Simulation summary

Ba5Sb3Br (space group P63/mcm) was studied in r2SCAN+rVV10, where its shear modulus equals 18 GPa and its E-modulus equals 46 GPa. Within r2SCAN, Ti4W2O (space group Fd-3m) is found to have a shear modulus of 63 GPa and an E-modulus of 169 GPa. Within r2SCAN, Ti2Si (space group I4/mcm) is found to have a shear modulus of 109 GPa and an E-modulus of 264 GPa. Within r2SCAN, Bi2Ga4O9 (space group Pbam) is found to have a shear modulus of 57 GPa and an E-modulus of 145 GPa.